Computed values

According to SevenNet-0 (machine-learned potential), BaRh2O6 in P-31m (remark: without LO-TO splitting) has a highest optical phonon frequency at Γ of 536 cm-1.